| Formula | Symmetry | Case | Theory | Remark | Result |
|---|---|---|---|---|---|
| Ga2PAs | R-3m | (11-20) surface, 9.8 Å film | r2SCAN meta-GGA | - | conduction band minimum below the vacuum level 4.19 eV |
| Ga₅AlP₄As₂ | Cm | - | optB88-vdW | doubtful: it includes the strain energy of another functional's geometry | ΔE_f -0.43 eV atom⁻¹ |